Tellurium replacing carbon in 4H-silicon carbide (4H stacking, uncharged defect on the k site of the C sublattice, mean over directions) was studied in PBEsol (partly with r2SCAN force constants) + T-matrix and Boltzmann transport (remark: the same calculation in r2SCAN missed its lab check; from a small supercell, whose images affect the defect strongly), where its lattice thermal conductivity at 300 K (1e17 defects/cm³) equals 419 W/(m K), its lattice thermal conductivity at 300 K (1e18 defects/cm³) equals 385 W/(m K), its lattice thermal conductivity at 300 K (1e19 defects/cm³) equals 281 W/(m K) and its lattice thermal conductivity at 300 K (1e20 defects/cm³) equals 125 W/(m K).